DFT results

crystal & system & functional & remark & result \\
\hline
a-SiO$_2$ slab with 4.1 surface OH per nm² & reaction [C2H3O2]* + Ti(NMe2)4 → NMe2* + [C2H3O2]Ti(NMe2)3 (Ti(NMe2)4 = tetrakis(dimethylamido)titanium) at a full inhibitor layer of acetic acid (bound by AcOH + OH* → C2H3O2* + H2O; 3.4 per nm²), 1.45 nm² periodic slab model & optB88-vdW//r2SCAN+rVV10 & not checked against measurements; one patch of a glass that a learned potential made; the slab has a lower form & reaction energy to the adsorbed products, relative to the separated reactants -0.51 eV \\
periclase (MgO) & oxygen–magnesium divacancy, charge +1, spin 1/2, about C4v symmetry, nucleus: Mg with 6 O at 2.06 to 2.15 Å, 2.15 Å from the atom with the most spin, mean of 4 alike & r2SCAN on HSE06 geometries & - & C$_Q$(²⁵Mg) 2.17 MHz; spin density integrated over the atom's Voronoi cell -0.005 electrons \\
the aqueous cleavage of the Zn-O bond of Zn(OH)(H2O)2-OIn(OH)2(H2O) (a cluster model of an oxide of In, Ga, Zn or Sn, such as IGZO or ITO) by F⁻ & 3 further explicit waters, etchant at 1 mol/L, a path on which the metal first binds the new group & ωB97M-V/SMD//B3LYP-D4 & this method missed its lab check; includes the metal's uptake of water; the metal may hold too few waters; forms with a further bridge, which can be much lower, were left out & G(reactant complex) − G(separated reactants) at 25 °C 7.7 kJ/mol; Gibbs energy of activation Δ‡G for TS1 measured from the isolated reactants (formation of the Zn-F bond, 25 °C) 19.2 kJ/mol; ΔG of the intermediate vs. separated reactants (bond intact, new ligand other than H2O on the metal, 25 °C) -7.5 kJ/mol; ΔG(isolated reactants → transition state 2) for cleavage of the Zn–O bond at 25 °C 27.1 kJ/mol; relative free energy of the product complex (PC) at 25 °C, with the sum of the isolated reactants set to zero 21.0 kJ/mol \\
HfO$_2$ (monoclinic, P21/c) & in-plane lattice fixed to the polar phase's (111) plane at +3% biaxial strain, most stable orientation of this phase & DFT-LDA & not checked against measurements & calculated energy band gap 4.12 eV \\
gas-phase dissociative ionization e⁻ + SiF2(NMe2) → SiF2⁺ + NMe2 + 2 e⁻ & - & PBE0-D3(BJ)//ωB97X-D3(BJ) & not checked against measurements & minimum energy thermochemically required for the reaction at 0 K 12.73 eV \\
polar orthorhombic HfO$_2$ (space group Pca2_1) with 6.25% of the cations replaced by In and 6.25% by Nb & stress-free, one Hf$_{28}$In$_2$Nb$_2$O$_{64}$ SQS, monodomain, 1 = long axis, 3 = polarization direction with fluorite as the nonpolar reference & GGA-PBEsol & not checked against measurements & second-order elastic constant C44 88 GPa; second-order elastic constant C55 86 GPa; second-order elastic constant C66 126 GPa \\
amorphous indium gallium zinc oxide with an atomic ratio of In:Ga:Zn = 4:2:3 & In atom (bonded to 5 O; to 6 O without the defect; 2.51 Å from the defect) at an O vacancy holding one H (charge +1; as H on metal; the missing O was bonded to 3 In; nearest metals In at 2.0 Å, In at 2.5 Å, Zn at 2.8 Å, In at 2.9 Å and In at 3.3 Å) & LAK on r2SCAN geometries & such values missed their lab check, which had only other elements; a learned potential made the glass & nuclear quadrupole interaction constant C_Q(¹¹⁵In) 283 MHz \\
single gas-phase pair of neutral N and Zn atoms & lowest-lying state found, classical elastic scattering, repulsive part of the interaction, vs. relative kinetic energy & scalar-relativistic PBE0 & not checked against measurements & momentum transfer cross-section σ$_{mt}$ at a collision energy of 100 eV 2.14 Å²; momentum transfer cross-section σ$_{mt}$ at a collision energy of 300 eV 1.19 Å²; momentum transfer cross-section σ$_{mt}$ at a collision energy of 1000 eV 0.579 Å²; momentum transfer cross-section σ$_{mt}$ at a collision energy of 3000 eV 0.250 Å² \\
the gas-phase dissociative ionization e⁻ + AlH2(hmds) → AlH(hmds)⁺ (rearranged) + H + 2 e⁻ & hmds: bis(trimethylsilyl)amido & r2SCAN-D4//ωB97X-D3(BJ) & not checked against measurements & minimum energy thermochemically required for the reaction at 0 K 9.06 eV \\
gaseous AlCl2(NiPr2)⁻ & doublet, anion of: dichloro(diisopropylamido)aluminium & ωB97X-D3(BJ) & - & stockholder (Hirshfeld) charge on Al 0.15 e; minimum Hirshfeld charge on a single Cl atom -0.37 e; most positive Cl net atomic charge by Hirshfeld partitioning -0.34 e; Hirshfeld charge on the diisopropylamido ligand -0.45 e; net Hirshfeld spin population at the Al site 0.72; minimum stockholder (Hirshfeld) spin population at an individual Cl atom 0.07 \\
amorphous InGaZnO4 of low density (4.75 g/cm³) & O atom (bonded to 1 In and 2 Ga; 3.48 Å from the defect) at interstitial H (charge -1; as a hydroxyl; nearest metals Ga at 2.4 Å, In at 2.5 Å, In at 2.6 Å, In at 2.8 Å and Ga at 3.0 Å) & HSE06 on r2SCAN geometries & such values missed their lab check; a learned potential made the glass; it may ionize in a larger cell; metals trap two of the electrons, and in HSE06 such forms are almost never as stable as charge +1 & nuclear quadrupole coupling constant C_Q of ¹⁷O 4.60 MHz \\
Ge(111) surface covered with adsorbed hydrogen & reaction Si2H6(g) + H* → SiH3* + SiH4(g) (exchange with a surface group; the molecule's Si atom gives one of its own H atoms to the leaving group, and takes the surface's) at a surface Ge atom, 1.25 nm² simulation cell & r2SCAN+rVV10 & not checked against measurements & adsorption energy before reaction, E(adsorbed) − E(separated) -0.19 eV; energy change on going from the separated reactants to the separated products -0.42 eV; reaction energy ΔE, separated reactants → adsorbed products (before desorption) -0.56 eV; energy cost of desorbing the gaseous product from the surface 0.14 eV \\